an O vacancy near the (0001)-oriented 4H-SiC/Al2O3 interface (1.8 Å into the amorphous Al2O3 from interface 2, the C face, (000-1), of 4H-SiC against Al2O3, at a site bonded to 3 Al) was studied in r²SCAN (remark: one site in one model; not converged with the cell's size; the same calculation in HSE06 missed its lab check), where its effective correlation energy U (charge -1) equals 0.54 eV. Within PW6B95-D3(BJ)//ωB97X-D3(BJ), the product complex for the gas-phase protonolysis reaction Co(CH2CHCH2)(CO)3 + CH3OH → Co(CH3O)(CO)3 + CH3CHCH2 (singlet) (remark: not checked against measurements) is found to have an enthalpy at 298 K relative to the separated reactants of 19.7 kJ/mol. Within r2SCAN on HSE06 geometries, the As–P complex (As_Si–P_Si) in α-quartz silicon(IV) oxide [#154] (charge -1, spin 1/2, about C1 symmetry, nucleus: As with 3 O at 1.82 to 2.07 Å, part of the defect and with the most spin) (remark: this charge is never the stable one) is found to have a quadrupole coupling eQVzz/h of ⁷⁵As of -255 MHz and a net spin on the atom (in its Voronoi cell) of 0.671 electrons. The band of the bend of SiH bonded to three Si (the higher in wavenumber of 2 such; one mode per cell) at the reacting site before the step SiH3CH3(g) → SiH2CH3* + H* (at two bonded surface atoms (bare Si and bare Si)) on otherwise H-terminated Si(110) (1.3 nm² cell) was studied in r2SCAN+rVV10, where its harmonic wavenumber equals 648 cm-1 and its harmonic wavenumber with D in place of H equals 484 cm-1. An O atom (neighbours Zn at 2.05 Å (which has 4 O), In at 2.13 Å (5 O), In at 2.13 Å (5 O), In at 2.14 Å (6 O); 2.67 Å from the defect) at an O vacancy (charge 0; the missing O was bonded to 3 In and 1 Zn; nearest metals Zn at 1.9 Å, In at 2.1 Å, In at 2.2 Å, In at 2.7 Å and Zn at 3.3 Å) in amorphous In-Zn oxide (In:Zn = 1:1) (1 eV broadening, energy scale calibrated to ZnO's measured peak) was studied in LAK with a full core hole on r2SCAN geometries (remark: not checked against measurements; a learned potential made the glass; the structure isn't a minimum in HSE06; it may ionize in a larger cell), where its peak cross-section of the O K-edge absorption (1st of 2 peaks) equals 0.99 Mb and its peak cross-section of the O K-edge absorption (2nd of 2 peaks) equals 0.33 Mb. Within DD-RSH-CAM, a Na atom occupying a B lattice site (Na_B) in c-boron monophosphide (remark: not converged with the cell's size) is found to have a zero phonon line (electron capture at charge +1) of 1.37 eV, a relaxation energy (electron capture at charge +1) of 0.10 eV, a mean phonon energy (electron capture at charge +1) of 68 meV, a lower bound on the Huang Rhys factor (electron capture at charge +1) of 1.5, a classical barrier to nonradiative capture (electron capture at charge +1) of 3.98 eV and an emission peak if radiative (electron capture at charge +1) of 1.27 eV. hexagonal Cu3Sn [#194] was studied in r2SCAN + Boltzmann transport (remark: this method missed its lab check), where its phonon-limited resistivity at 295 K (along a) equals 7.56 μΩ cm, its phonon-limited resistivity at 295 K (along c) equals 6.35 μΩ cm and its phonon-limited resistivity at 295 K (averaged over directions) equals 7.10 μΩ cm. H at an interstitial site in amorphous In-Ga-Zn oxide (In:Ga:Zn = 2:2:1 at. ratio) (168-atom sample no. 3) was studied in r2SCAN + transition-state theory (remark: a learned potential made the glass; not checked against measurements), where its ratio of the proton's diffusivity to the deuteron's (at 100 °C) equals 2.1, its ratio of the proton's diffusivity to the deuteron's (at 200 °C) equals 1.8, its ratio of the proton's diffusivity to the deuteron's (at 300 °C) equals 1.7 and its ratio of the proton's diffusivity to the deuteron's (at 400 °C) equals 1.6.